Computed values

| Formula | Symmetry | Functional | Bulk modulus [GPa] |
|---|---|---|---|
| Ag2In2STeSe2 | C2 | r2SCAN | 48 |